DFT (r2SCAN) predicts that Ag4BC in P4/mmm has a min. optical phonon freq. at Γ (imag. as negative) of -31.83 cm⁻¹.
DFT (r2SCAN) predicts that NaSnH in Ama2 has an incompressibility of 20 GPa.